crystal; case; functional; remark; adsorption energy with surface reaction, referenced to the gas-phase molecule (exothermic negative) [eV]
NH3 adsorbed on chlorinated α-Al2O3(0001), with 5.1 terminal Cl and 5.1 bridging OH per nm²; coverage 0.73 per nm², reacted: NH4 (with H from the surface, unbound); ωB97M-V//r²SCAN+rVV10; "not checked against measurements; other products may be lower"; -1.66
BuNH2 adsorbed on hydroxylated anatase TiO2(001), with 4.7 terminal OH per nm²; coverage 0.78 per nm², reacted: C4H12N (with H from the surface, unbound); rev-vdW-DF2//r²SCAN+rVV10; "not checked against measurements; the real surface's reconstruction is left out; other products may be lower"; -1.37
HCl on a β-Si3N4(10-10) substrate with NH2 and NH areal densities of 4.5 and 4.5 nm⁻², respectively; coverage 0.76 per nm², reacted: split into Cl (unbound) and H (on N), 1 Cl-H bond opened; r²SCAN+rVV10; "not checked against measurements; other products may be lower"; -1.52
1,3-dimethylimidazol-2-ylidene adsorbed on Si(100)-(2×1), with one OH and one H on each dimer, and every OH on the same side of the row; coverage 0.85 per nm², reacted: C5H9N2 (with H from the surface, unbound); ωB97M-V//r²SCAN+rVV10; "not checked against measurements; other products may be lower"; -1.10
AlMe2(OiPr) adsorbed on bare AlN(10-10); coverage 0.59 per nm², reacted: split into AlC4H10O (on Al and N) and CH3 (on Al), 1 Al-C bond opened; HSE06-D3//r²SCAN+rVV10; "not checked against measurements; counts from the monomer, though the vapour can be largely dimers; other products may be lower"; -4.78
hydroxylated β-Ga2O3(010) (5.8 terminal + 5.8 bridging OH per nm²) with adsorbed ZrCl4; coverage 0.73 per nm², reacted: split into ZrCl3 (on Ga and O) and Cl (on Ga), 1 Zr-Cl bond opened; HSE06-D3//r²SCAN+rVV10; "not checked against measurements; other products may be lower"; -2.62
HCOOH adsorbed on bare amorphous InGaZnO4; coverage 0.86 per nm², reacted: split into CHO2 (on In and Zn) and H (on O), 1 O-H bond opened; rev-vdW-DF2//r²SCAN+rVV10; "not checked against measurements; one small patch, and a learned potential made the glass; other products may be lower"; -1.98
HCOOH on partially silylated alpha-cristobalite SiO2(101) with 2.4 OSiMe3 and 2.4 OH per nm²; coverage 0.61 per nm², reacted: C2H5O2 (with CH3 from the surface, on Si); RPBE-D3//r²SCAN+rVV10; "not checked against measurements; one of several forms of this termination; other products may be lower"; -1.11
SiCl4 on the unpassivated, W-terminated (0001) surface of WC; coverage 1.14 per nm², reacted: split into SiCl2 (on W) and 2 × Cl (on W), 2 Si-Cl bonds opened; vdW-DF2; "the same calculation in r2SCAN+rVV10 missed its lab check; other products may be lower"; -3.06
GaEt3 adsorbed on Ru(0001), with a quarter layer of O in hcp hollows (2×2); coverage 0.99 per nm², reacted: split into GaC4H10 (on Ru) and C2H5 (on Ru), 1 Ga-C bond opened; rev-vdW-DF2; "not checked against measurements; other products may be lower"; -2.19
Sn(NMe2)4 adsorbed on hydroxylated monoclinic HfO2(-111), with 2.3 terminal OH, 2.3 bridging OH and 2.3 H2O per nm²; coverage 0.76 per nm², reacted: SnC8H25N4 (with H from the surface, on Hf and O); HSE06-D3//r²SCAN+rVV10; "not checked against measurements; other products may be lower"; -2.69
ZnEt2 adsorbed on bare GaN(10-10); coverage 0.55 per nm², reacted: split into ZnC2H5 (on N) and C2H5 (on Ga), 1 Zn-C bond opened; ωB97M-V//r²SCAN+rVV10; "not checked against measurements; other products may be lower"; -2.86
InMe3 adsorbed on fluorinated bixbyite In2O3(111), with 10.1 F per nm²; coverage 0.56 per nm², reacted: split into InC2H6 (on F and O) and CH3 (on O), 1 In-C bond opened; rev-vdW-DF2//r²SCAN+rVV10; "not checked against measurements; electrons probably enter the slab's conduction band, so it's sensitive to the cell and method; one of several forms of this termination; other products may be lower"; -2.63
BCl3 over W(110) half covered by a (2×1) O adlayer in threefold hollows; coverage 0.88 per nm², reacted: split into BCl2 (on O) and Cl (on W), 1 B-Cl bond opened; rev-vdW-DF2; "not checked against measurements; other products may be lower"; -1.53
SiMe3Cl adsorbed on bare α-MoO3(010); coverage 0.77 per nm², reacted: split into SiC2H6Cl (on O) and CH3O (with O from the surface, unbound), 1 Si-C bond opened; r²SCAN+rVV10; "not checked against measurements; other products may be lower"; -0.61
NF3 on the hydroxylated (0001) surface of hexagonal La2O3 carrying 10.0 OH groups per nm²; coverage 0.83 per nm², reacted: split into NF2 (unbound) and F (on La), 1 F-N bond opened; RPBE-D3//r²SCAN+rVV10; "not checked against measurements; one of several forms of this termination; the surface is metastable, as it has a lower form; other products may be lower"; -0.48